DFT results

Task: estimate the GGA-PBE result for tetragonal Ni2Pt3Fe5 (No. 123).
Answer: magnetic moment per atom 1.6 μB per atom

Q: What does r²SCAN give for rhombohedral TiCrCN (No. 160)?
A: The magnetic moment per atom is 0.6 μB per atom.

Q: What does LDA give for trigonal Bi4NiCr3 (No. 164) (with the lattice vectors of Cr3NiSb4)?
A: The magnetic moment per atom is 1.2 μB per atom.

Q: What does r2SCAN+rVV10 give for rhombohedral Co2PF (No. 160)?
A: The magnetic moment per atom is 0.7 μB per atom.